Calculated properties

Compound; Symmetry; Method; Magnetization M [μ_B/atom]
La4O5Se; P-3m1; r²SCAN; 0.00
GeO6PtSr2; Fm-3m, no. 225; r²SCAN; 0.00